At the MACE-MPA-0 (machine-learned potential) level, Hg_In in InCu₃Sr₂Ge₄ [P-4m2, No. 115] (1 of 4 replaced) shows an energy of substitution of 0.35 eV.